Simulation summary

crystal	case	theory	I 5p component of the MO emptied upon vertical ionization [%]	rms radius of the hole orbital for vertical ionization [Å]
gaseous InClI2	name: chlorodiiodoindium	ωB97M-V//ωB97X-D3(BJ)	97	1.9